4H-SiC in P63mc, interstitial Ti, 4H polytype, charge +1, spin 3/2, about C3v symmetry, nucleus: Ti with 6 C at 2.12 to 2.34 Å and 6 Si at 2.22 to 2.47 Å, part of the defect and with the most spin | HSE06 (remark: transition-metal guests' couplings missed their lab check; much of the isotropic part may be the PAW potential's error; the orbital term is left out, and may be large) | smallest-magnitude principal value of the ⁴⁷Ti hyperfine tensor: 18.1 MHz | ⁴⁷Ti hyperfine matrix eigenvalue with the second-largest absolute value: 18.7 MHz | largest-magnitude principal value of the ⁴⁷Ti hyperfine tensor: 18.7 MHz | core-polarization (CP) term of the ⁴⁷Ti contact hyperfine interaction: 27.7 MHz